Computed values

1. tetragonal polymorph of Hf0.5Zr0.5O2 (P42/nmc), 0% biaxial strain relative to the polar phase's (111) plane, lowest-energy orientation for this phase, one Hf16Zr16O64 SQS cell: HSE06 on r2SCAN+rVV10 geometries (remark: the same calculation in r2SCAN+rVV10 missed its lab check) energy difference from the polar Pca2_1 film, E − E_film(Pca2_1) 54.7 meV per formula unit
2. quartz (silica) [P3221], iron at the silicon position (Fe_Si), M_tot = 3 μ_B at q = +1, M_tot = 4 μ_B at q = 0: HISS (remark: such values missed their lab check) emission FWHM at 0 K for electron capture in charge state +1 0.66 eV
3. AlN(10-10) passivated with one NH2 group on every outermost Al and one H atom on every outermost N, gain peak (mostly the umbrella of CH3 bonded to Si) in the infrared difference spectrum (after less before, reacting groups only, field normal to the surface, 20 cm-1 line width) of the step N-H* + SiMe3(NMe2) → N-SiMe3* + HNMe2, 0.9 nm² surface cell: r2SCAN+rVV10 (remark: the product may have lower forms) harmonic frequency ω 1262 cm⁻¹
4. amorphous InGaZnO4 with an amorphous HfO2 overlayer, O atom (bonded to 3 Hf at 1.99 to 2.04 Å; 5.8 Å into the amorphous HfO2 from the interface) in a stack: HSE06 ΔSCF (remark: atoms' shifts narrowly missed their lab check; one small model of the interface; the band offset between the layers probably has the wrong sign) O 1s XPS peak shift towards higher binding energy from the average position inside the amorphous InGaZnO4 -0.57 eV